Calculated properties

monoclinic BaSr2CaSe4 (space group P2/m), uniaxial strain ∥ [100]: -2% / HSE06 / calculated smallest direct gap: 2.873 eV / energy relative to the unstrained cell: 2.393 meV/atom / uniaxial stress, positive in tension: -1.216 GPa
tetragonal MgYScPt2 (space group I-4m2), +1.5% biaxial strain parallel to (001) / r2SCAN / density of states within about 0.2 eV of the Fermi level: 0.695 states/eV per atom / energy relative to the unstrained cell: 3.690 meV/atom / mean in-plane stress, positive in tension: 1.807 GPa
monoclinic Mg3Zn3S2Se2Te2 (space group C2) / optB88-vdW / mean electron mass: 0.15 electron masses
monoclinic CuNbO3 (space group C2/m) / HSE06 / calculated band gap: 2.37 eV [experiment: band gap = 2.0 eV (approximate value)]
orthorhombic TaVIr2O8 (space group Immm), +1% biaxial strain parallel to (001) / r2SCAN / net moment: 0.04 μB per atom
BAl3Sb4 (space group R3m) / HSE06 / volume: 26.5 Å³ per atom
M'-yttrium orthotantalate (space group P2/c), -1% biaxial strain parallel to (100) / PBEsol / lowest optical phonon at the zone centre (negative if imaginary): 121.6 cm⁻¹ / mean electronic relative permittivity: 4.722 / long-wavelength refractive index (mean over directions): 2.173
tetragonal Sc4TiC4 (space group I4/m) / LDA / calculated band gap: 0.00 eV
cubic Ni2AgSb (space group Fm-3m), cell parameters taken from Ni2CuSb / BEEF-vdW (remark: without LO-TO splitting) / top optical phonon: 230 cm⁻¹
SnPb3F4Br4 (space group Cm), +0.8% uniaxial strain along [010] / DD-RSH-CAM+SOC / calculated band gap: 3.46 eV
tetragonal MgSn3O4 (space group I4mm) / optB88-vdW / energy of formation: -1.69 eV per atom
monoclinic Ta2P2TeSe (space group C2) / LDA (remark: doubtful: it includes the strain energy of another functional's geometry) / energy of mixing from TaPSe and TaPTe in the Immm structure: 29.92 meV/atom